Simulation summary

When La2PtSi3 [P6/mmm, #191] is calculated with DFT (r2SCAN), the absorption of a small sphere in water (400 to 700 nm) is 13 μm²/μm³ and the absorption of a small sphere in water (700 to 1350 nm) is 5.3 μm²/μm³. We ran DFT (r2SCAN) on AgPd(BF4)2 [C2/m] and found that its magnetisation is 0.068 T.